Computed values

Compound	Case	Theory	Remark	Stable charge q between the valence and conduction band edges of a-InGaZn<sub>4</sub>O<sub>7</sub> [e]
C interstitial near the amorphous HfO<sub>2</sub>/amorphous InGaZn<sub>4</sub>O<sub>7</sub> interface	d = 0.4 Å into a-HfO<sub>2</sub> (interface 2), coordination 3 O for charge +4 and 2 O + 1 Zn for charge +2	r2SCAN	one site in one model; shallow levels aren't counted; its depth differs with its charge	4